We ran DD-PBE0 on HSE06 geometries on a complex of the N interstitial and the N interstitial (N(i)–N(i)) in 4H-carborundum (4H polytype, charge +1, spin 1/2, about C1 symmetry, nucleus: C with 4 Si at 1.79 to 1.91 Å, 2.79 Å from the atom with the most spin) (remark: this charge is never the stable one) and found that its isotropic ¹³C hyperfine coupling a is 20.7 MHz, its axial ¹³C hyperfine coupling b (A∥ = a + 2b) is 3.50 MHz and its net spin on the atom (in its Voronoi cell) is 0.032 electrons.